DFT results

RbAuSe in Pmma; r2SCAN+rVV10; absolute value of eQV_zz/h at the gold nucleus 577 MHz; highest ν_NQR(Au) 297 MHz
Ca deposited on InAlAs2 (110); r2SCAN with HSE06 band edges (remark: this method failed a lab check: a barrier's change between two contacts on one III–V crystal; this method failed a lab check: a barrier's change between two nitrides or other such compounds on Si or Ge); Schottky barrier height for electrons 0.13 eV
SbO2F in Cc, F on O's site, site 4a at 0.07 0.08 0.75, in equilibrium with the phases into which the crystal would decompose; r2SCAN with HSE06 band edges (remark: further charges may be stable); energy of defect formation with the Fermi level at the gap centre -0.51 eV
P4/nmm BiOF (001)/P-4m2 CdZnTe2 (100) [zincblende (110)] heterostructure; r2SCAN+rVV10 with HSE06 band edges (remark: this method missed its lab check); conduction band offset ΔEc (positive if lower in CdZnTe2) -0.18 eV
AuO2Rb5Se in P4/mmm, Mössbauer hyperfine parameters of 197Au; r2SCAN+rVV10; Au Mössbauer ΔEQ -6.29 mm/s; Vzz at the Au nucleus -59.3 ×10²¹ V/m²; (Vxx − Vyy)/Vzz at the Au site 0.00
AuGaTe in P21/c, Mössbauer hyperfine parameters of 197Au; r2SCAN+rVV10; Au Mössbauer ΔEQ 3.64 mm/s; Vzz at the Au nucleus 33.4 ×10²¹ V/m²; (Vxx − Vyy)/Vzz at the Au site 0.42
rhombohedral Bi2Se3; HSE06 + spin-orbit coupling; S (undoped, 900 K) -40 μV K⁻¹
F6KTe in R-3m; r2SCAN; nearest-neighbour bond length d(Te–F) 1.96 angstrom; nearest-neighbour bond length d(K–F) 2.86 angstrom
R-3c TeO3 (10-11) on a P2/c NiWO4 (010) substrate; r2SCAN+rVV10; ideal work of separation 1.37 J m⁻²
Cu5FePt6 in Immm; r2SCAN + spin-orbit coupling; Fe orbital moment for magnetization along the b axis 0.074 Bohr magnetons; local orbital moment on Fe for spin quantisation along the a axis 0.064 Bohr magnetons
Cmcm Pd3S (001) on a R3m Sb2TeSe2 (0001) substrate; r2SCAN+rVV10 (remark: this method failed a lab check: work of separation); ideal work of separation 1.18 J m⁻²
Cd2ZnO3 in Imm2, Zn on Cd's site, in the growth that favours it most; r2SCAN with HSE06 band edges; defect formation energy at the valence band maximum (q = 0) 0.00 eV